Simulation summary

Crystal; Symmetry; System; Functional; Density of states within about 0.4 eV of the Fermi level [states/eV per atom]
TiNb2TaC4; P4/mmm, no. 123; molybdenum substituting for tantalum (Mo_Ta), substituted fraction x = 1/4; r²SCAN; 0.339